Q: What does PBEsol (partly with r²SCAN force constants) + T-matrix and Boltzmann transport give for interstitial Fe (Fe$_{\mathrm{i}}$) in beta-trisilicon tetranitride (q = +1, S = 3/2, n$_{def}$ = 1×10²⁰ cm⁻³, without phonon–carrier scattering, orientational average) (remark: the same calculation in r2SCAN missed its lab check on dopants that give free carriers; the defect's scattering is probably a little low; leaves out scattering by the defect's spin or reorientation; this method makes the pure crystal's conductivity far too high)?
A: The extra thermal resistivity at T = 300 K is 2.6 m K/kW.